crystal  symmetry  system  theory  calculated smallest valence-to-conduction band gap at the same k-point [eV]
AsGaIn₃P₃  Amm2  biaxially strained by +3% in the (001) plane  evGW0@r2SCAN  0.948